r²SCAN run on W-for-Al substitution at the CSL interface of Al3Sc(111) and WC-type TaN(0001) (Ta-terminated), one solute atom per 0.87 nm², with TaN strained -1.6% and -1.6% to fit a 1:4 surface-cell match at 0° rotation (remark: not checked against measurements; an idealized interface, with no sites tried inside the TaN; the host has moments that may be an artifact; the conductor would break within itself first) finished: segregation energy at the TaN fracture surface relative to substitutional solute in bulk Al3Sc (negative if favourable) = 1.74 eV